Calculated properties

HSE06 run on tetragonal RuPt3 (I4/mmm), on the lattice of RuIr3 finished: calculated band-gap energy = 0.00 eV
r2SCAN run on cubic W3Ru (Fm-3m), on the lattice of Nb3Ru finished: calculated band-gap energy = 0.00 eV